First-principles data

SiGe (P3m1, no. 156) | PW91 | theoretical energy gap 0.47 eV [experimental value: Si0.5Ge0.5 (alloy, amorphous): optical gap 1.45 eV (film, hydrogenated a-Si,Ge:H, about 50 at.% Ge, glow discharge, Tauc plot)]
Hf2SnGeO8 (P2/m, no. 10) | GW (G0W0@PBEsol) | theoretical energy gap 3.71 eV
HgCdSe2 (P3m1, no. 156), +1.5% shear deformation between [1-100] and [0001] | PBE0 | theoretical energy gap 1.03 eV
α-antimony trioxide, (001)-plane biaxial strain: -0.5% | r2SCAN+D4 | theoretical energy gap 3.37 eV [experimental value: unstrained Sb2O3 (senarmontite, Fd-3m): band gap 4.2 eV]